First-principles data

When a neutral Se-on-Pt antisite in TiPtS2Se2 in Pm (24-atom cell, from the pure elements) is calculated with PET-MAD-S 1.6 (machine-learned potential) (remark: doubtful: it includes the strain energy of another functional's geometry), the E_form is 2.26 eV.

We ran WC on the neutral Se self-interstitial (Seᵢ) in ordered MgSe₀.₅Te₀.₅ in R3m, #160 (52-atom cell, chemical potentials of the pure elements) (remark: doubtful: it includes the strain energy of another functional's geometry) and found that its E_form is 0.95 eV.